TiN(100) (clean surface), MoOF4 adsorbed on a full inhibitor layer of butanethiol (bound by BuSH → C4H9S* + ½ H2; 5.6 per nm²), less one molecule per cell,, supercell area of 1.78 nm² | r2SCAN+rVV10 (remark: it binds more strongly between the inhibitors; the adsorbed precursor is ionized, so this holds only at about one per cell; the reference layer relaxed to a lower form) | nearest-neighbour distance from the molecule's Mo to inhibitor H 2.98 Å | Mo height of the precursor above the pristine layer's top heavy atom 0.7 Å | net Bader charge of the adsorbed molecule -0.56 e